V3Ta2NbC6 [P4mm], neutral Ta vacancy (site 2 of 2), 48-atom cell by GGA-PBEsol → density of states within about 0.4 eV of the Fermi level 0.463 states/eV per atom
MgSiO3 post-perovskite [Cmcm], Nb substituting for Mg, 1 in 12 by HSE → substitution energy 5.1 eV
orthorhombic Zr5Si2As [#69], neutral N interstitial, 32-atom cell by GGA-PBEsol → density of states within about 0.4 eV of the Fermi level 0.702 states/eV per atom
rhombohedral Sr4IrO6 [#167], substitutional Te on the Ir site, 1 in 4 by HSE → computed widest gap near the Fermi level 1.871 eV, computed gap between filled and empty levels 0.727 eV, net spin moment of the cell 1 μB, largest spin moment on one atom 0.682 μB
Cs4H2FBr [Pmmm] by MS2 → mean electron effective mass 0.71 m_e
(110)-oriented tetragonal Ta5Ru surface [#123], 4.5 Å film by GGA-PBEsol → work function 4.6 eV
rhombohedral GaAl6P2As5 [#160] by r²SCANh → computed widest gap near the Fermi level 2.107 eV, computed gap between filled and empty levels 2.107 eV
trigonal Ru11Rh3 [#156] by GGA-PBEsol → density of states within about 0.4 eV of the Fermi level 0.928 states/eV per atom